Computed values

Formula	Case	Method	Remark	Surface-normal component of the infrared intensity per cell [km/mol]
α-cristobalite SiO2(101) with 4.9 single silanols per nm²	band of the bend of OH bonded to Si (mixed with the torsion of OH bonded to Si; the lower in wavenumber of 2 such; one mode per cell) at the reacting site after the step O-HfI3* + NH3 → O-HfI2(NH2)* + HI (earlier: HfI4 binds at O-H and loses I as HI), 1.6 nm² cell	rev-vdW-DF2	not checked against measurements; the product may have lower forms	82
Si(111), with one H on each top Si atom	band of the skeletal bend at Mo bonded to Cl, two O and Si (mixed with the motion of the slab's own bonds; one mode per cell) at the reacting site after the step Si-H* + MoO2Cl2 → Si-MoO2Cl* + HCl, 1.2 nm² cell	r2SCAN+rVV10	not checked against measurements; the product may have lower forms; less sure, as it couples to atoms that were held	0.4